Calculated properties

Crystal & Space group & Functional & Atomic volume [Å^3/atom] \\
\hline
Mg2SeTe & R-3m & PET-OMat-S (machine-learned potential) & 23.8 \\